According to r²SCAN, an excess hydrogen atom in a-W$_{64}$B$_{20}$N$_{16}$ (single cell, lowest-energy site, W neighbors at 1.87, 1.95 and 1.95 Å) (remark: a learned potential made the glass) has a wavenumber of the lowest of three localised hydrogen modes in a rigid host of 1034 cm^-1, a median of the three hydrogen vibration frequencies in the frozen-host approximation of 1103 cm^-1 and a highest of the three H vibrational frequencies with host atoms fixed of 1279 cm^-1.